DFT results

With optB86b-vdW, we obtain for Sr$_{2}$Ca$_{3}$Pt$_{2}$ (C2/m) a density of states N(E) averaged over approximately E$_{F}$ ± 0.2 eV of 0.421 states/eV per atom.
With r2SCAN, we obtain for VCo$_{2}$Ga (Pm$\bar{3}$m) a density of states N(E) averaged over approximately E$_{F}$ ± 0.4 eV of 0.540 states/eV per atom, a spin polarization near the Fermi level of 78.49 % and a maximum atom-resolved spin moment of 1.049 Bohr magnetons.